According to r2SCAN+rVV10, the reaction Si-O + HF → Si-F + H-O of one molecule with one Si-O bond in phosphosilicate glass (PSG) with P:Si = 1:8 (Si<sub>32</sub>P<sub>4</sub>O<sub>74</sub> model) (transition state for one 1.63 Å Si–O bond chosen for a low TS energy, attacked Si bonded to 4 O, leaving O bonded to 2 Si with a bond angle of 127°) (remark: the glass is a bond-switching model) has an imaginary wavenumber with the rest of the glass held still of 489 cm-1, a distance from the attacked Si to the leaving O of 1.77 Å, a distance from the attacked Si to the molecule's F of 1.98 Å, a distance from the molecule's F to the transferred H of 1.15 Å and a distance from the leaving O to the transferred H of 1.21 Å.
According to r2SCAN+rVV10, the reaction Si-CH3 + HCl → Si-Cl + CH4 of one molecule with one Si-CH3 bond in porous organosilicate glass (SiCOH) with a CH3:Si ratio of 2:3 (Si<sub>27</sub>C<sub>18</sub>O<sub>45</sub>H<sub>54</sub> model) (transition structure for one typical scissile bond (originally 1.84 Å), attack at Si bearing 3 O and 1 C, leaving-group C attached to 3 H and 1 Si at 111°, 111° and 112° to the intact bond) (remark: the glass is a bond-switching model) has an imaginary wavenumber with the rest of the glass held still of 282 cm-1, a distance from the attacked Si to the leaving C of 2.24 Å, a distance from the attacked Si to the molecule's Cl of 2.78 Å, a distance from the molecule's Cl to the transferred H of 1.86 Å and a distance from the leaving C to the transferred H of 1.20 Å.
According to r2SCAN+rVV10, the reaction Si-N + HCl → Si-Cl + H-N of one molecule with one Si-N bond in SiOCN (amorphous, 11 at% H, model formula Si<sub>40</sub>O<sub>40</sub>N<sub>18</sub>C<sub>10</sub>H<sub>14</sub>) (at one 1.74 Å bond picked as typical, with the attacked Si bonded to 3 O and 1 N, and the leaving N to 1 H and 2 Si at angles of 107° and 139° to the bond, at the transition state) (remark: the glass is a bond-switching model; the attacked bond doesn't fully break) has an imaginary wavenumber with the rest of the glass held still of 829 cm-1, a distance from the attacked Si to the leaving N of 1.84 Å, a distance from the attacked Si to the molecule's Cl of 2.78 Å, a distance from the molecule's Cl to the transferred H of 1.53 Å and a distance from the leaving N to the transferred H of 1.39 Å.
At the r2SCAN+rVV10 level, the reaction Si-H + HBr → Si-Br + H2 of one molecule with one Si-H bond in a-SiCN:H with 39 at.% H (modeled as Si<sub>36</sub>N<sub>22</sub>C<sub>28</sub>H<sub>54</sub>) (at one 1.5 Å bond picked as typical, with the attacked Si bonded to 1 H, 1 N and 2 C, and the leaving H to 1 Si, at the transition state) (remark: the glass is a bond-switching model) shows an imaginary wavenumber with the rest of the glass held still of 129 cm-1, a distance from the attacked Si to the leaving H of 2.79 Å, a distance from the attacked Si to the molecule's Br of 4.54 Å, a distance from the molecule's Br to the transferred H of 2.50 Å and a distance from the leaving H to the transferred H of 0.76 Å.
At the r2SCAN+rVV10 level, the reaction Si-Si + HCl → Si-Cl + H-Si of one molecule with one Si-Si bond in a-SiC:H with 42 at.% H (modeled as Si<sub>40</sub>C<sub>44</sub>H<sub>60</sub>) (at one 2.39 Å bond picked as typical, with the attacked Si bonded to 2 C and 2 Si, and the leaving Si to 1 H, 2 C and 1 Si at angles of 98°, 116° and 116° to the bond, at the transition state) (remark: the glass is a bond-switching model) shows an imaginary wavenumber with the rest of the glass held still of 922 cm-1, a distance from the attacked Si to the leaving Si of 2.75 Å, a distance from the attacked Si to the molecule's Cl of 2.88 Å, a distance from the molecule's Cl to the transferred H of 1.69 Å and a distance from the leaving Si to the transferred H of 2.13 Å.
At the r2SCAN+rVV10 level, the reaction Si-O + H2 → Si-H + H-O of one molecule with one Si-O bond in F-doped silicon oxide (SiOF) with 7 at.% F (amorphous Si<sub>36</sub>F<sub>8</sub>O<sub>68</sub> model) (transition state for attack on a representative 1.62 Å Si–O bond, attacked Si coordinated by 4 O, leaving O by 2 Si at 150° to that bond) (remark: the glass is a bond-switching model) shows an imaginary wavenumber with the rest of the glass held still of 792 cm-1, a distance from the attacked Si to the leaving O of 1.92 Å, a distance from the attacked Si to the molecule's attacking H of 1.64 Å, a distance from the molecule's attacking H to the transferred H of 1.15 Å and a distance from the leaving O to the transferred H of 1.11 Å.
At the r2SCAN+rVV10 level, the reaction P=O + HF → P(F)-OH of one molecule with one P=O bond in borophosphosilicate glass with a 3:2:14 molar ratio of boron to phosphorus to silicon (model composition Si<sub>28</sub>B<sub>6</sub>P<sub>4</sub>O<sub>75</sub>) (at one 1.45 Å bond picked as typical, with the attacked P bonded to O at 1.45, O at 1.57, O at 1.57 and O at 1.58 Å, and the double bond's O to P at 1.45 Å, the 1st of 2 such, at the transition state) (remark: the glass is a bond-switching model) shows an imaginary wavenumber with the rest of the glass held still of 373 cm-1, a distance from the attacked P to the double bond's O of 1.54 Å, a distance from the attacked P to the molecule's F of 2.18 Å, a distance from the molecule's F to the transferred H of 1.43 Å and a distance from the double bond's O to the transferred H of 1.05 Å.
According to r2SCAN+rVV10, the reaction Si-H + H2O → Si-OH + H2 of one molecule with one Si-H bond in amorphous Si<sub>44</sub>N<sub>62</sub>H<sub>26</sub> (a model of SiN:H at 20 at.% H concentration) (at one 1.49 Å bond picked for a low transition state, with the attacked Si bonded to 1 H and 3 N, and the leaving H to 1 Si, at the transition state) (remark: the glass is a bond-switching model) has an imaginary wavenumber with the rest of the glass held still of 1008 cm-1, a distance from the attacked Si to the leaving H of 1.72 Å, a distance from the attacked Si to the molecule's O of 1.85 Å, a distance from the molecule's O to the transferred H of 1.12 Å and a distance from the leaving H to the transferred H of 1.17 Å.